DFT results

formula & symmetry & functional & result \\
\hline
Rb2AuBr4 & P2/m & r2SCAN+rVV10 & formation energy -1.2 eV per atom \\
GeSb4Sr4 & P-43n, cubic & r²SCAN & volume 35 Å³ per atom \\
F6Fe2Na & P1, triclinic & r2SCAN+U & magnetic moment 0.1 μB per atom \\
BrI2Pd & C2, monoclinic & r2SCAN+rVV10 & formation energy -0.2 eV per atom \\